Simulation summary

At the RPBE on rescaled r²SCAN geometries level, the V_N–Br complex in ZrN [Fm-3m, cubic] (remark: not checked against measurements; the small cell strains the interstitial, raising its energy) shows a log10 of the vacancies per host atom needed to trap half of the Br (100 °C) of -74.2, a log10 of the vacancies per host atom needed to trap half of the Br (400 °C) of -40.9 and a log10 of the vacancies per host atom needed to trap half of the Br (800 °C) of -25.4. According to r²SCAN, the V_N–Br complex in HfN [Fm-3m, cubic] (remark: not checked against measurements; the small cell strains the interstitial, raising its energy) has a log10 of the vacancies per host atom needed to trap half of the Br (100 °C) of -76.1, a log10 of the vacancies per host atom needed to trap half of the Br (400 °C) of -41.9 and a log10 of the vacancies per host atom needed to trap half of the Br (800 °C) of -26.1. At the r²SCAN+rVV10 on rescaled r²SCAN geometries level, Br trapped at a vacancy of Ni in NiSi [Pnma] (remark: not checked against measurements; the small cell strains the interstitial, raising its energy) shows a log10 of the vacancies per host atom needed to trap half of the Br (100 °C) of -28.5, a log10 of the vacancies per host atom needed to trap half of the Br (400 °C) of -16.0 and a log10 of the vacancies per host atom needed to trap half of the Br (800 °C) of -10.2. At the PBEsol on rescaled r²SCAN geometries level, Br trapped at a vacancy of Ta in Ta2N [P-31m] (remark: not checked against measurements; the lowest interstitial has a host atom off its site, which may take a high barrier to reach; in the undisturbed crystal it would dissolve less, bind to vacancies more strongly and perhaps move faster; the small cell strains the interstitial, raising its energy) shows a log10 of the vacancies per host atom needed to trap half of the Br (100 °C) of -80.2, a log10 of the vacancies per host atom needed to trap half of the Br (400 °C) of -44.5 and a log10 of the vacancies per host atom needed to trap half of the Br (800 °C) of -28.0. At the PBEsol on rescaled r²SCAN geometries level, the V_C–Br complex in TaC [Fm-3m, cubic] (remark: not checked against measurements; the small cell strains the interstitial, raising its energy) shows a log10 of the vacancies per host atom needed to trap half of the Br (100 °C) of -74.4, a log10 of the vacancies per host atom needed to trap half of the Br (400 °C) of -40.9 and a log10 of the vacancies per host atom needed to trap half of the Br (800 °C) of -25.4.